First-principles data

low-cristobalite SiO2(101) (single-silanol coverage: 4.9 nm⁻²), band of the bend of OH bonded to Si (mixed with the Si-O stretch of OH bonded to Si; motion of the slab's own bonds; one mode per cell) at the reacting site after the step O-HfCl3* + H → O-HfCl2* + HCl (earlier: HfCl4 binds at O-H and loses Cl as HCl), 1.6 nm² per periodic cell
functional: rev-vdW-DF2
remark: not checked against measurements; the product may have lower forms
IR intensity per cell with the field normal to the surface: 2.4 km/mol